Calculated properties

gaseous AlFI⁻, singlet, anion of: fluoroiodoaluminium; ωB97X-D3(BJ); harmonic wavenumber (mode 1 of 3 in ascending order): 133 cm-1; harmonic wavenumber (mode 2 of 3 in ascending order): 240 cm-1; harmonic wavenumber (mode 3 of 3 in ascending order): 682 cm-1
the aqueous cleavage of the Si-O bond of SiF3-OSi(OH)F2 (a cluster model of SiO2) by HF2⁻, 3 further explicit waters, etchant at 1 mol/L, an alternative to the lowest path found, associative path; r²SCAN-D4/SMD//B3LYP-D4 (remark: this method missed its lab check; rough, as a constrained structure stands in for a saddle); Gibbs energy barrier at 25 °C (largest rise from the reactants or any minimum reached first): 27.9 kJ/mol
bare Ir(111) surface, Cl atom (bonded to Ti, and to Ir of the surface; one of 3 alike) of intact adsorbed TiCl4, coverage 0.98 per nm²; RPBE ΔSCF on r²SCAN+rVV10 geometries (remark: its lab check passed, but had no case like this); core-level Cl 2p3/2 binding energy (from the Fermi level, calibrated to one measured line): 198.22 eV
orthorhombic SrNiGe (space group Pnma, #62), r2SCAN structure, axes b < a < c; DFT-HSE06; product ρλ of resistivity and mean free path (constant mean free path, along a): 58.4 ×10⁻¹⁶ Ω m²; product ρλ of resistivity and mean free path (constant mean free path, along b): 26.7 ×10⁻¹⁶ Ω m²; product ρλ of resistivity and mean free path (constant mean free path, along c): 27.5 ×10⁻¹⁶ Ω m²; product ρλ of resistivity and mean free path (constant mean free path, from the conductivity's mean over directions): 33.0 ×10⁻¹⁶ Ω m²
Si(100)-(2×1), with one H on each dimer atom, C atom (in C5H9O2; bonded to 3 H and C; one of 2 alike) of reacted acetylacetone (enol) (turned into C5H9O2 (with H from the slab, on Si)), coverage 0.85 per nm²; r²SCAN on r²SCAN+rVV10 geometries (remark: other products may be lower); Bader charge of C (ground state): 0.05 e; Bader charge of C (with the core hole, counting its charge): -1.09 e; adsorbate's gain of Bader electrons with the core hole (which overstates the charge transfer): 0.11
the aqueous half-reaction [SnF(OH)4(H2O)]⁻ + 2 H⁺ + 2 e⁻ ⇌ [SnF(OH)2]⁻ + 3 H2O; PBE0-D3(BJ)/SMD//B3LYP-D4 with 12 explicit outer waters (remark: the method's mean absolute error on like measurements is 0.19 V); standard reduction potential vs SHE: 0.13 V
β-Si3N4(0001) with 6.0 NH2 and 6.0 NH per nm², band of the antisymmetric C-H stretch of CH3 bonded to N (the lower in wavenumber of 2 such; one mode per cell) at the reacting site after the step N-H* + SiMe2(NMe2)2 → N-SiMe(NMe2)2* + CH4, 1.5 nm² cell; rev-vdW-DF2 (remark: such values missed their lab check in r2SCAN+rVV10; the product may have lower forms); harmonic wavenumber: 2901 cm-1
pristine Mo(110), reaction MoCl5 → MoCl4* + Cl* at a full inhibitor layer of butylphosphonic acid (bound by BuPO3H2 → PC4H10O3* + ½ H2; 5.9 per nm²), 1.54 nm² cell, gas at 10 Pa; transition-state theory on optB88-vdW//r²SCAN+rVV10 (remark: not checked against measurements; each molecule is taken to wait as the bound ion; from a constrained structure, not a true saddle; the adsorbed precursor is ionized, so this holds only at about one per cell; with estimated vibrations); log10 of the rate constant of the reaction from the adsorbed state in s⁻¹ (400 °C): -48.9
tetragonal TaP (space group I4_1md, #109), free-standing wire, 0.92 nm across and running along [110],, 20 atoms per repeat, as Ta10P10; DFT-r2SCAN (remark: this method missed its lab check on elements' work functions); work function: 4.27 eV
a free-standing (010) film of 6 cation layers cut from polar orthorhombic (Pca21) HfO2, polar axis c, in-plane lattice relaxed, with areas as cut, bare; r²SCAN+rVV10 (remark: not checked against measurements); effective coordination number in cation layer 1 (counted from the surface, mean of both faces): 5.4; effective coordination number in cation layer 2 (counted from the surface, mean of both faces): 6.8; effective coordination number in cation layer 3 (counted from the surface, mean of both faces): 6.9
orthorhombic NaPd3Si2 (space group Imm2, #44), r2SCAN structure, axes c < a < b; DFT-HSE06; ballistic conductance per area (across the (111) plane): 0.240 ×10¹⁵ S/m²
gaseous RuO2F2, name: difluorodioxoruthenium; ωB97M-V without VV10//ωB97X-D3(BJ); dipole moment: 1.95 D
hydrogen interstitial (H_i) in a-In-Ga-Zn-O with In:Ga:Zn = 1:3:2, 168-atom sample no. 4; HISS (remark: a learned potential made the glass; not checked against measurements); transition level below conduction band (+1/-1, between each charge's most stable site, counting only the hydride at -1): -0.22 eV; transition level below conduction band (+1/-1, between each charge's most stable site): 0.03 eV
gas-phase reaction BiH2(SMe) → BiH2 + SMe; a collision-limit estimate on ωB97M-V//PBE0-D3(BJ) (remark: not checked against measurements); log10 of an upper bound on the high-pressure rate constant in s⁻¹ (200 °C): -4.7; log10 of an upper bound on the high-pressure rate constant in s⁻¹ (300 °C): -0.8; log10 of an upper bound on the high-pressure rate constant in s⁻¹ (400 °C): 1.9
hydrogen interstitial (H_i) in a-In-Ga-Zn-O with In:Ga:Zn = 3:1:1; HSE06 (relaxed in HSE06) (remark: a learned potential made the glass; not checked against measurements; the RPA puts such levels lower in energy; some of its traps are shallow in r2SCAN, and may ionise in a larger cell); standard deviation over samples of the transition level (+1/-1, between each charge's most stable site): 0.11 eV
pristine TiN(100), reaction Ru(EtCp)(dmpd) → Ru(EtCp)* + dmpd* (Ru(EtCp)(dmpd) = (2,4-dimethylpentadienyl)(ethylcyclopentadienyl)ruthenium) at a full inhibitor layer of butylphosphonic acid (bound by BuPO3H2 → PC4H10O3* + ½ H2; 5.6 per nm²), less one molecule per cell,, 1.78 nm² cell, gas at 10 Pa; transition-state theory on optB88-vdW//r²SCAN+rVV10 (remark: not checked against measurements; a surface atom is drawn up, over an unknown barrier; from a constrained structure, not a true saddle; its electronic state is in doubt; with estimated vibrations); log10 of the rate constant of the reaction from the adsorbed state in s⁻¹ (250 °C): -62.7